single Co adatom on the Cu(100) surface alloy with 25 at.% Zn in the outermost layer by r²SCAN+rVV10 (remark: the added element's arrangement is assumed) -> distance to the nearest Cu atom (at its lowest site) 2.39 Å, height above the clean surface's outermost atom (at its lowest site) 1.56 Å, Bader charge (at its lowest site) 0.10 e, magnitude of its Hirshfeld spin moment (at its lowest site) 2.12 μB
single adsorbed copper atom on a pseudomorphic copper double layer supported on Mo(110) by r²SCAN+rVV10 (remark: the added element's arrangement is assumed) -> distance to the nearest Cu atom (at the easiest hop's saddle) 2.31 Å, height above the clean surface's outermost atom (at the easiest hop's saddle) -0.15 Å, Bader charge (at the easiest hop's saddle) -0.10 e, magnitude of its Hirshfeld spin moment (at the easiest hop's saddle) 0.00 μB